DFT results

When Te2SeSO8 (Cm) (-0.8% uniaxial strain along [100]) is calculated with HSE06, the first-shell O bond distance (max.) is 2.041 Å and the average transverse strain is 0.069 %.
We ran HSE06+D3 on C4 O2 S4 (#14) (under 0.5 GPa pressure) and found that its first-shell O bond distance (max.) is 1.210 Å and its volume strain εV is -5.742 %.